{"compound": "reaction Ru(C2H5)Cp(CO)2* → RuCp(CO)2* + C2H5* on Ru(10-15)", "method": "rev-vdW-DF2", "remark": "this method missed its lab check", "reaction barrier measured from the adsorbed reactant [eV]": 1.07, "apparent activation barrier, referenced to the gas-phase reactant [eV]": -2.42}